Calculated properties

Q: What does r²SCAN+rVV10 on rescaled rev-vdW-DF2 geometries give for Ru in place of one Si atom in the top plane of the Si-terminated hexagonal MoSi2(10-11) surface (remark: the same calculation in rev-vdW-DF2 missed its lab check on pure metals; metastable, as a structure with a displaced host atom lies lower)?
A: The substitution energy (Ru taken from solid Ru, Si returned to solid Si) is 1.79 eV and the segregation energy (from the like site 4.5 Å deep, negative if this site is favored) is -0.50 eV.

Task: estimate the PBEsol result for layered hexagonal (held flat) GaN with La on 16.7% of the cation sites (clamped to the wurtzite phase's (0001) plane at -1% biaxial strain, one quasi-random Ga40La8N48 cell) (remark: not checked against measurements).
Answer: energy relative to the wurtzite film 442.9 meV per formula unit

Q: What does B3LYP-D4/C-PCM give for the transition state of the first step in aqueous-phase Si-N cleavage of the SiCN model compound Si(OH)$_{3}$-N(CH$_{3}$)$_{2}$ by H2O (3 further explicit waters, in pure water, associative path; at this point: Si-O forms and 2 H transfers)?
A: The Si-N distance (bond to the leaving group) is 1.901 Å, the magnitude of the imaginary frequency is 180 cm-1, the Si-O distance (forming bond) is 2.313 Å and the angle between the forming bond and the bond to the leaving group is 176 degrees.

Q: What does harmonic transition-state theory on rev-vdW-DF2 give for the surface reaction Al(C$_{2}$H$_{5}$)F_ads → AlF_ads + C$_{2}$H$_{5}$_ads on RuAl(100), Al termination (remark: this method missed its lab check on barriers)?
A: The log10 of the forward rate constant in s⁻¹ (200 °C) is 7.7, the log10 of the forward rate constant in s⁻¹ (300 °C) is 8.6, the log10 of the forward rate constant in s⁻¹ (400 °C) is 9.2 and the log10 of the backward rate constant in s⁻¹ (300 °C, per site at unit coverages) is 10.8.

Task: estimate the scalar-relativistic r²SCAN result for the Mg + Rb system (two neutral atoms in free space) (most stable electronic state found, E = 0 for the dissociated atoms) (remark: not checked against measurements).
Answer: interaction energy (1.1 Å apart) 67.39 eV, interaction energy (1.2 Å apart) 48.29 eV, interaction energy (1.3 Å apart) 34.59 eV, interaction energy (1.4 Å apart) 24.84 eV, interaction energy (1.5 Å apart) 17.99 eV and interaction energy (1.6 Å apart) 13.22 eV

Task: estimate the binary-encounter-Bethe (BEB) theory on Hartree-Fock orbitals with an ωB97M-V threshold result for gaseous HfCl (name: hafnium monochloride) (remark: not checked against measurements; its ionization threshold is unsure; Hartree-Fock's electronic state may differ from DFT's).
Answer: total electron-impact ionization cross section at 8 eV 0.284 Å², total electron-impact ionization cross section at 10 eV 1.25 Å², total electron-impact ionization cross section at 12 eV 2.13 Å², total electron-impact ionization cross section at 15 eV 3.60 Å², total electron-impact ionization cross section at 20 eV 5.72 Å² and total electron-impact ionization cross section at 30 eV 7.85 Å²

Task: estimate the optB88-vdW//r²SCAN+rVV10 result for (1,3-cyclohexadiene)(p-cymene)ruthenium adsorbed on a full inhibitor layer of (dimethylamino)trimethylsilane (bound by SiMe3(NMe2) + H* → SiC3H9* + C2H7N; 2.8 per nm²), less one molecule per cell, on amorphous SiO2 with 4.1 OH per nm² (1.45 nm² cell) (remark: not checked against measurements; one patch of a glass that a learned potential made; the slab has a lower form).
Answer: molecular adsorption energy (negative if bound) -1.20 eV

Task: estimate the HSE06 result for a Co$_{\mathrm{In}}$ center in bixbyite In$_{2}$O$_{3}$ [Ia$\bar{3}$] (most stable geometry for each charge state) (remark: the supercell may bias an open shell's anisotropy; not checked against measurements).
Answer: change in formation energy at a hydrostatic volume change of -1.5% (charge 0) -127 meV, change in formation energy at a hydrostatic volume change of +1.5% (charge 0) 120 meV, change in formation energy at -2% biaxial strain in the (001) plane in the most favourable orientation (charge 0) -197 meV, change in formation energy at +2% biaxial strain in the (001) plane in the most favourable orientation (charge 0) 139 meV, change in formation energy at -1% strain under uniaxial stress along [110] in the most favourable orientation (charge 0) -43 meV and change in formation energy at +1% strain under uniaxial stress along [110] in the most favourable orientation (charge 0) 17 meV

Task: estimate the HSE06 ΔSCF on r²SCAN geometries result for a Zn atom (neighbours O at 1.96, 2.04, 2.08 and 2.09 Å; H at 1.73 Å; nearest metal Zn at 2.60 Å; 1.73 Å from the defect) at interstitial H (charge -1; as H on metal; nearest metals Zn at 1.7 Å, Zn at 1.7 Å, Zn at 1.8 Å, Zn at 2.8 Å and In at 3.2 Å) in non-crystalline In-Zn oxide of metal composition In:Zn = 1:2 (remark: not checked against measurements; a learned potential made the glass; it may ionize in a larger cell; usually not the lowest form at this charge; without the cell's charged background, about 0.2 eV higher per unit of positive charge).
Answer: core-level Zn 2p binding-energy shift (relative to its element's mean in the defect-free film) -0.44 eV

Q: What does PBE0-D3(BJ)//ωB97X-D3(BJ) give for the gas-phase dissociative ionization e⁻ + MgFCl → MgCl⁺ + F + 2 e⁻ (remark: not checked against measurements)?
A: The thermochemical threshold energy at 0 K is 13.54 eV.

Task: estimate the r2SCAN result for an interstitial Ni impurity in carbon-doped silicon oxide (SiCOH) with 2 CH3 per 3 Si (total charge 0, sample mean over the set of cells) (remark: the glass is a bond-switching model).
Answer: Bader charge of Ni (at the start of migration) 0.20 e, net spin moment (at the start of migration) 0 μB, distance from Ni to its nearest atom (at the start of migration) 1.64 Å and strain energy of the glass (at the start of migration) 4.11 eV

Task: estimate the r²SCAN+rVV10 result for tetragonal (P42/nmc) ZrO$_{2}$:Mg with Mg at a cation-site fraction of 6.25% and compensating V_O at an O-site fraction of 3.12% (ε$_{xx}$ = ε$_{yy}$ = 0% referred to the polar phase's (001) plane, this phase's own lowest-energy orientation, one SQS realization, Zr$_{30}$Mg$_{2}$O$_{62}$) (remark: the tetragonal cell is distorted, and is tetragonal only on average).
Answer: mean Born effective charge of Mg 2.25 e, mean Born effective charge of Zr 5.33 e and mean Born effective charge of O -2.65 e

Q: What does B3LYP-D4/C-PCM give for Si(OSiH$_{3}$)$_{3}$-CH$_{3}$(aq) (before reaction begins at the bond denoted by the dash)?
A: The Si-C distance (bond to the leaving group) is 1.834 Å.

Q: What does optB88-vdW//r²SCAN+rVV10 give for the reaction O-H* + Ti(NMe2)4 → O-Ti(NMe2)3* + HNMe2 (Ti(NMe2)4 = tetrakis(dimethylamido)titanium) at a full inhibitor layer of butanethiol (bound by BuSH + OH* → C4H9S* + H2O; 2.7 per nm²) on amorphous TiO$_{2}$ with 4.1 OH/nm² (1.46 nm² surface unit cell) (remark: not checked against measurements; a surface atom is drawn up, over an unknown barrier; one patch of a glass that a learned potential made; the separated products may be too high)?
A: The reaction energy (from the separated reactants to the separated products) is -0.84 eV.

Task: estimate the ωB97M-V/SMD//B3LYP-D4 result for the transition state in the aqueous cleavage of the Ta-N bond of TaO(OH)2-NHTaO(OH)2 (a cluster model of the oxidised surface of a nitride of Ta) by acid hydrolysis with H3O⁺ (3 further explicit waters, etchant at 1 mol/L, hydrolysis; at this point: Ta-N breaks).
Answer: Ta-N Wiberg bond order (bond to the leaving group) 0.04, intrinsic atomic orbital charge on the central Ta 2.06 e and intrinsic atomic orbital charge on the leaving N -0.93 e

Task: estimate the rev-vdW-DF2 result for the reaction Mo(NH3)Cl2* → Mo(NH3)Cl* + Cl* on Mo/N-terminated β-Mo2N(001).
Answer: Mo-Cl distance in the transition state (breaking bond) 3.12 Å, magnitude of the transition state's imaginary frequency (rigid slab) 97 cm-1, net Bader charge on the adsorbate in the transition state -0.57 e and zero-point correction to the forward barrier -0.02 eV

Task: estimate the harmonic transition-state theory on rev-vdW-DF2 result for the reaction TiCpNCl* → TiNCl* + (Cp)* on N/Ti-terminated TiN(100) (remark: this method missed its lab check on barriers; DFT didn't follow the whole path).
Answer: log10 of the forward rate constant in s⁻¹ (200 °C) -0.6, log10 of the forward rate constant in s⁻¹ (300 °C) 1.9, log10 of the forward rate constant in s⁻¹ (400 °C) 3.6 and log10 of the backward rate constant in s⁻¹ (300 °C, per site at unit coverages) 11.9

Task: estimate the transition-state theory on r²SCAN+rVV10 result for the reaction O-H* + MoO2Cl2 → O-MoO2Cl* + HCl at a full inhibitor layer of 1,2,4-triazole (bound by triazole + OH* → C2H2N3* + H2O; 2.7 per nm²) on amorphous Al$_{2}$O$_{3}$ with 7.2 OH/nm² (10 Pa gas pressure, 1.11 nm² cell) (remark: not checked against measurements; one patch of a glass that a learned potential made; the slab has a lower form; with estimated vibrations).
Answer: Arrhenius activation energy of desorption of the gaseous product (400 °C) 0.31 eV, log10 of the prefactor of desorption of the gaseous product in s⁻¹ (400 °C) 15.1 and log10 of the rate constant of desorption of the gaseous product in s⁻¹ (400 °C) 12.8

Task: estimate the HSE06 (partly with r²SCAN force constants) + T-matrix and Boltzmann transport result for a Ni$_{\mathrm{Si}}$ center in β-SiC (charge +2, defect conc. 1E20 cm-3, w/o free-carrier scattering) (remark: the same calculation in r2SCAN missed its lab check on dopants that give free carriers; the defect's scattering is probably a little low; may not be converged in the phonon mesh; from a small supercell, whose images affect the defect strongly).
Answer: lattice thermal conductivity at 300 K (free paths limited by boundaries to 20 nm) 29.6 W/(m K), lattice thermal conductivity at 300 K (free paths limited by boundaries to 100 nm) 63.9 W/(m K) and lattice thermal conductivity at 300 K (free paths limited by boundaries to 1000 nm) 115 W/(m K)

Q: What does PBEsol ΔSCF on r²SCAN+rVV10 geometries give for an N atom (bonded to 2 C and Zr, and to Si of the surface; one of 3 alike) of intact adsorbed Zr(NMe2)4 on bare CoSi2(111), ending in a Si-Co-Si trilayer (coverage 0.91 per nm²) (remark: its lab check passed, but had no case like this)?
A: The core-level N 1s binding energy (from the Fermi level, calibrated to one measured line) is 399.06 eV.

Task: estimate the DD-PBE0 on r²SCAN geometries result for interstitially incorporated Sn in amorphous SiO$_{2}$ (average of the lowest-energy sites of the cells) (remark: not checked against measurements; a learned potential made the glass).
Answer: transition level above valence band (+2/+1) 5.04 eV and transition level above valence band (+1/0) 6.41 eV

Task: estimate the r²SCAN on HSE06 geometries result for F$_{\mathrm{O}}$-N$_{\mathrm{O}}$ in wurtzite ZnO (charge +1, spin 1/2, about Cs symmetry, nucleus: O with 4 Zn at 1.93 to 1.98 Å, 3.21 Å from the atom with the most spin, mean of 2 alike) (remark: in a test radical the isotropic part was over 25% off the all-electron value).
Answer: isotropic ¹⁷O hyperfine coupling a -1.80 MHz and axial ¹⁷O hyperfine coupling b (A∥ = a + 2b) -2.30 MHz

Task: estimate the r²SCAN ΔSCF on r²SCAN+rVV10 geometries result for a C atom (bonded to 3 H and C) of intact adsorbed BuNH2 on bare Cu(111) (coverage 1.14 per nm²) (remark: its lab check passed, but had no case like this; the hole is probably overscreened in this small cell).
Answer: core-level C 1s binding energy (from the Fermi level, calibrated to one measured line) 284.93 eV

Q: What does RPBE//rev-vdW-DF2 give for Ir(CH$_{2}$CHCH$_{2}$)$_{2}$(CH$_{2}$CHCH) on the (111) surface of iridium (remark: the same calculation in rev-vdW-DF2 missed its lab check)?
A: The formation energy (against Ir(s), CH4(g) and H2(g)) is 10.79 eV.

Task: estimate the r²SCAN+rVV10 result for OH-covered m-HfO$_{2}$($\bar{1}$11) with 2.3 nm⁻² on-top and 2.3 nm⁻² bridge-bonded OH, after one-for-one Br-for-OH exchange of 0.8 OH nm⁻² (surface unit cell of 1.31 nm²).
Answer: shift of the vacuum level from the unmodified surface (against the potential deep in the slab) -0.13 eV

Task: estimate the r2SCAN result for P42/nmc Hf$_{0.5}$Zr$_{0.5}$O$_{2}$ containing 6.25 cation% Y, compensating O vacancies on 1.56% and further uncompensated O vacancies on 3.12% of the O sites (fully relaxed, single Hf$_{15}$Zr$_{15}$Y$_{2}$O$_{61}$ SQS) (remark: the same calculation in r2SCAN+rVV10 missed its lab check).
Answer: mean static permittivity (at fixed strain) 46.5, lowest principal static permittivity (at fixed strain) 21.4, middle principal static permittivity (at fixed strain) 51.6 and highest principal static permittivity (at fixed strain) 66.6

Q: What does rev-vdW-DF2 give for the Al-terminated Al$_{3}$Ti(110) surface with one Al atom at 1.1 Å depth replaced by I (I does not stay on-site when relaxed) (remark: this method missed its lab check on pure metals)?
A: The substitution energy (I taken from gaseous HI minus ½ H2, Al returned to solid Al) is 0.32 eV and the segregation energy (from the like site 4.0 Å deep, negative if this site is favored) is -1.73 eV.

Q: What does ωB97X-D3(BJ) give for gaseous SnMe3(OAc)⁺ (doublet, cation of: (acetato)trimethyltin)?
A: The Hirshfeld charge on the Sn atom is 0.71 e, the least positive Hirshfeld charge on one methyl ligand is 0.05 e, the most positive Hirshfeld charge on one methyl ligand is 0.23 e, the Hirshfeld charge on the acetato ligand is -0.04 e, the Hirshfeld spin population on the Sn atom is 0.12 and the lowest Hirshfeld spin population on one methyl ligand is 0.04.

Task: estimate the r²SCAN ΔSCF on HSE06 geometries result for an O atom (bonded to 1 Ga at 1.87 Å and 3 Zn at 1.94 to 2.12 Å; 2.2 Å into the amorphous InGaZn4O7 from the interface) in a stack of amorphous Al2O3 on amorphous InGaZn4O7 (remark: atoms' shifts narrowly missed their lab check; one small model of the interface).
Answer: core-level O 1s binding-energy shift (relative to the mean line inside the amorphous InGaZn4O7) 0.18 eV

Q: What does RPBE + dilute-defect thermodynamics give for a Si$_{\mathrm{Ti}}$ center in Ti$_{5}$Si$_{3}$ [P6$_{3}$/mcm] (m2m site (multiplicity 6)) (remark: not checked against measurements)?
A: The effective (Arrhenius) formation energy at 300 °C (stoichiometric crystal) is 4.04 eV, the effective (Arrhenius) formation energy at 300 °C (0.2 at.% excess Si) is 1.69 eV and the effective (Arrhenius) formation energy at 300 °C (0.2 at.% excess Ti) is 5.50 eV.

Q: What does r2SCAN give for the V_Al–H complex in Mo$_{3}$Al [Pm$\bar{3}$n] (nearest neighbors of H: 3 Mo)?
A: The shortest H-Mo distance is 1.95 Å and the distance of H from the nearest ideal Al site (a vacated one) is 1.19 Å.

Task: estimate the scalar-relativistic r²SCAN result for the Ar + Se system (two neutral atoms in free space) (lowest of the calculated electronic states).
Answer: highest occupied orbital energy (3 Å apart) -5.85 eV and highest occupied orbital energy (3.25 Å apart) -5.91 eV